Simulation summary

compound	symmetry	system	functional	remark	top optical phonon [cm⁻¹]
C7H10O5	P21	at 2 GPa	r2SCAN+D3(BJ)	without LO-TO splitting	3281